First-principles data

[r2SCAN meta-GGA] Ba2 Bi1 O6 Tl1 (P2_1/c): total magnetic moment per atom = 0.0 μB per atom